Calculated properties

monoclinic ZrTiO4 (zirconium titanate) in Pc, (010) surface, 5.0-Å-thick slab | SevenNet-0 (machine-learned potential) | surface energy: 0.6 J/m²
zincblende indium antimonide(110) in F-43m, 13.8-Å-thick slab | PET-OMat-S (machine-learned potential) | surface energy: 0.3 J/m²
monoclinic GeSiO4(001) in P2/c, 7.0-Å-thick slab | DFT-r2SCAN (remark: doubtful: it includes the strain energy of another functional's geometry) | surface energy: 1.7 J/m²
dhcp palladium(10-10) in P63/mmc, 4.7-Å-thick slab | EAM (force field) | surface energy: 1.2 J/m²; vs experiment: Pd (fcc, Fm-3m): mean surface energy = 2.1 J/m²